Calculated properties

Cd3STe2 (11-20) (P3m1, No. 156), d_slab = 8.9 Å by HSE06 -> calculated smallest direct gap 2.200 eV
Sn2Te5 (C2/m, No. 12) by WC -> calculated smallest direct gap 0.526 eV